According to r²SCAN+rVV10, an adsorbed Mn monomer on compressively strained W(110) (3%, biaxial) has a distance to the nearest W atom (at the easiest hop's saddle) of 2.58 Å, a height above the clean surface's outermost atom (at the easiest hop's saddle) of 2.19 Å, a Bader charge (at the easiest hop's saddle) of 0.38 e and a magnitude of its Hirshfeld spin moment (at the easiest hop's saddle) of 4.37 μB.